At the RPA@r2SCAN level, Ni2AlSi2 [P-3m1] shows a formation energy of -0.32 eV/atom.